DFT results

With r2SCAN+rVV10, we obtain for the reaction SiMe2(NMe2)2 → SiMe2(NMe2)* + NMe2* (SiMe2(NMe2)2 = bis(dimethylamino)dimethylsilane) on bare Ru(0001) surface (slab cell with a surface area of 1.01 nm²) a Si-N distance at the transition state (a bond that the reaction breaks) of 2.13 Å and a lower bound on the transition state's imaginary frequency of 232 cm-1.

Calculations on the reaction SiMe2(NMe2)2 → SiMe2(NMe2)* + NMe2* (SiMe2(NMe2)2 = bis(dimethylamino)dimethylsilane) on bare Mo(110) surface (slab cell with a surface area of 1.12 nm²) with r2SCAN+rVV10 (remark: crowded by its periodic images) yield a Si-N distance at the transition state (a bond that the reaction breaks) of 2.41 Å and a lower bound on the transition state's imaginary frequency of 92 cm-1.

Calculations on the etch step (*N)SiF3 + NH3(g) → *NH + SiF3(NH2)(g) (NH3 breaking the last Si-N back bond; once the site has reacted with 2 HF) on β-phase Si3N4(0001) with mixed surface termination, 6.0 NH2 plus 6.0 NH per nm² (A = 1.50 nm² per surface cell) with r2SCAN+rVV10 (remark: the saddle covers only a later part of the step) yield a Si-N distance at the transition state (a bond that the reaction forms) of 1.92 Å, a N-H distance at the transition state (a bond that the reaction forms) of 1.95 Å, a N-H distance at the transition state (a bond that the reaction breaks) of 1.04 Å, a Si-N distance at the transition state (a bond that the reaction breaks) of 2.74 Å and a lower bound on the transition state's imaginary frequency of 51 cm-1.